Simulation summary

At the r2SCAN+U level, V2O2F3 (P-1) shows an energy separation between the spin-up and spin-down valence band maxima of 2.12 eV and a conduction band edge splitting ΔEc between spin channels of 1.15 eV.